{"compound": "rhombohedral CoNi3Si4", "space_group": "No. 146", "method": "MACE-MPA-0 (machine-learned potential)", "mean atomic volume [Å³/atom]": 11}
{"compound": "tetragonal UFe4Si4", "space_group": "No. 87", "system": "+2.4% biaxial strain parallel to (001)", "method": "r2SCAN", "remark": "not the ground state; doubtful", "ΔE vs. the undeformed cell [meV atom⁻¹]": 10.41, "half-trace of the in-plane stress tensor (compression negative) [GPa]": 4.195}
{"compound": "ZnSc2O", "space_group": "R-3m", "method": "PBEsol", "ΔE_f [eV/atom]": -1.6}
{"compound": "La3LuNi4Sn2", "space_group": "Amm2", "method": "r2SCAN", "density of states within about 0.2 eV of the Fermi energy [states/eV per atom]": 0.646}
{"compound": "IrSb", "space_group": "F-43m", "method": "HSE06", "remark": "doubtful: it includes the strain energy of another functional's geometry", "ΔE_f [eV/atom]": 0.2}
{"compound": "monoclinic Cd2Zn4S2TeSe3", "space_group": "No. 8", "system": "-2% uniaxial deformation along [001]", "method": "PBEsol", "electron band mass [mₑ]": 0.09}
{"compound": "tetragonal Mg2ZrTiO6", "space_group": "No. 123", "method": "HSE06", "electron band mass [mₑ]": 0.32}
{"compound": "rhombohedral LaLuAu2O6", "space_group": "No. 155", "system": "cell parameters taken from LaLuCu2O6", "method": "r2SCAN", "⟨d_NN⟩ [Å]": 2.022, "average Au-site bond length (6 nearest neighbors) [Å]": 1.995}
{"compound": "tetragonal UAsTe", "space_group": "No. 129", "system": "+1.5% biaxial strain parallel to (001)", "method": "MACE-MPA-0 (machine-learned potential)", "lowest q = 0 optical phonon frequency ν_opt (minus sign if imaginary) [cm⁻¹]": 54.50}
{"compound": "monoclinic C24H16S2", "space_group": "No. 4", "system": "under 1 GPa pressure", "method": "SCC-DFTB+LJ (tight binding)", "theoretical band gap [eV]": 2.0}
{"compound": "InAl3NAs3", "space_group": "Pmm2", "method": "HSE06", "ΔE_f [eV/atom]": -0.5}
{"compound": "tetragonal UNi2Ge2", "space_group": "No. 139", "system": "+3% biaxial strain parallel to (100)", "method": "HSE06", "total magnetic moment per atom [μ_B/atom]": 0.0}
{"compound": "tetragonal CoPtPd2", "space_group": "No. 119", "method": "HSE06", "theoretical band gap [eV]": 0.0}
{"compound": "monoclinic Mg2MoO5", "space_group": "No. 5", "method": "CHGNet 0.3.0 (machine-learned potential)", "K_0 [GPa]": 78}
{"compound": "Cs3AlF6", "space_group": "Fm-3m", "method": "PBE0", "theoretical band gap [eV]": 9.2}
{"compound": "C7H7NO2Se4", "space_group": "P21/c", "system": "on the lattice of C7H7NO2S4", "method": "PBEsol+D3(BJ)", "hole eff. mass (directional harmonic avg.) [mₑ]": 2.513}